First-principles data

splitting of a free WHF molecule into neutral WH and F fragments by PBE0-D3(BJ)//ωB97X-D3(BJ) (remark: not checked against measurements) -> 0 K bond dissociation energy 5.49 eV
In-Ga-O in the amorphous phase (In:Ga at. ratio 1:2), Ga atom (bonded to 4 O; 2.10 Å from the defect) at an O vacancy (charge +2; the missing O was bonded to 4 Ga; nearest metals Ga at 2.1 Å, Ga at 2.1 Å, Ga at 2.1 Å, Ga at 2.2 Å and Ga at 3.3 Å) by LAK on r2SCAN geometries (remark: such values missed their lab check; a learned potential made the glass; the sign means little, as η is near 1) -> gallium-71 quadrupolar coupling C_Q 37.8 MHz
rutile TiO2 with 1 Nd for Ti and 1 Ta for Ti in 8 formula units, lowest arrangement found, stress-free, space group P1 by DD-PBE0 on r2SCAN+rVV10 geometries (remark: not checked against measurements; functionals give different forms of the rutile cell; 4f levels left out) -> calculated band gap Eg 3.57 eV
gas-phase dissociative electron attachment e⁻ + HfCpBr2 → HfCpBr + Br⁻ by PBE0-D3(BJ)//ωB97X-D3(BJ) (remark: not checked against measurements; a ground state's spin is unsure) -> thermochemical threshold at 0 K 1.35 eV
Ti(cyclo[CCHCHCHCH])(CH3)2Cp adsorbed on Al-terminated Al3Ti(110) by RPBE//rev-vdW-DF2 (remark: the same calculation in rev-vdW-DF2 missed its lab check) -> formation energy relative to Ti(s), CH4(g) and H2(g) 14.07 eV
2H-WSe2 (P63/mmc), Ga on W's site by r2SCAN+rVV10 with HSE06 band edges (remark: such peaks were too low in GaN; this method missed its lab check on levels) -> peak photon energy emitted if electron capture by the 0 charge state is radiative 0.84 eV
the gas-phase ion-pair formation e⁻ + tBuCOOH → (CH3)2CC(O)OH⁺ (rearranged) + CH3⁻ + e⁻, parent molecule: pivalic acid by ωB97M-V//ωB97X-D3(BJ) (remark: not checked against measurements) -> thermochemical threshold at 0 K 10.33 eV
an isolated pair of neutral Na and Hf atoms, lowest electronic state found, classical scattering by the repulsive part of the potential, by centre-of-mass energy by scalar-relativistic Hartree-Fock (remark: not checked against measurements) -> momentum transfer cross-section σmt at a collision energy of 100 eV 3.65 Å², momentum transfer cross-section σmt at a collision energy of 300 eV 2.08 Å², momentum transfer cross-section σmt at a collision energy of 1000 eV 1.07 Å², momentum transfer cross-section σmt at a collision energy of 3000 eV 0.535 Å²
reaction Al(N(CH3)3)* → Al* + N(CH3)3* on Rh(111) precovered with 11.9 AlF per nm², 1.01 nm² cell by RPBE//rev-vdW-DF2 (remark: the layer rearranges into a higher form than its reference, and a lower one may exist; the search may have missed a lower arrangement of the layer; only an estimate, as no saddle converged; it binds differently on the clean surface; the top lies below the separated reactants or products) -> transition-state destabilization relative to the clean surface, both energies referenced to the gas (positive = less stable) 2.71 eV
aqueous-phase [Fe(CH2N5)(H2O)5]+, octahedral, quintet, ligand bound by 1 ring N; ligand, in any protonation state: 5-aminotetrazolate by B3LYP-D4/C-PCM with no outer waters -> d(O–H) of the most positively charged hydrogen 0.971 angstrom, ZPE correction 459.9 kJ/mol, ligancy of Fe 6
low-density amorphous structure of InGaZnO4 at 5.53 grams per cubic centimetre, Zn atom (bonded to 4 O at 1.92 to 2.04 Å), defect-free, quenched sample 2 by LAK on r2SCAN geometries (remark: such values missed their lab check; a learned potential made the glass) -> ⁶⁷Zn quadrupole coupling constant (C_Q) 17.8 MHz
[RuO3(OH)2]2− in water, trigonal bipyramidal, triplet by B3LYP-D4/C-PCM with no outer waters -> Ru–oxo bond length 1.753 angstrom, d(Ru–OH) 2.051 angstrom
CHCHCHC adsorbed on the Si-terminated (112) surface of tetragonal WSi2 by r2SCAN+rVV10//rev-vdW-DF2 (remark: the same calculation in rev-vdW-DF2 missed its lab check) -> formation energy ΔEf with respect to gaseous CH4 and H2 4.77 eV
Si3Ti5 (P6_3/mcm), vacancy-mediated migration of tantalum, on Ti's site, paired with a vacancy of Ti by optB86b-vdW on r2SCAN geometries (remark: the same calculation in r2SCAN missed its lab check) -> Q at fixed vacancy concentration 3.02 eV
a-InGaZnO (In:Ga:Zn = 1:3:2), O atom (bonded to 1 In, 2 Ga and 1 Zn at 1.86 to 2.26 Å), defect-free, quenched sample 3 by LAK on r2SCAN geometries (remark: such values missed their lab check; a learned potential made the glass) -> ¹⁷O quadrupolar coupling constant C_Q -2.52 MHz
InAs (F-43m) with B on 3.12% of the In sites (5.6×10²⁰ cm⁻³), periodic array of neutral dopants, at the undoped r2SCAN+rVV10 lattice, no spin-orbit coupling by r2SCAN (remark: not checked against measurements) -> impurity scattering potential for electrons (rms matrix element times cell volume) at q = 0.90 Å⁻¹ and 1.27 eV from the conduction band edge 230 eV Å³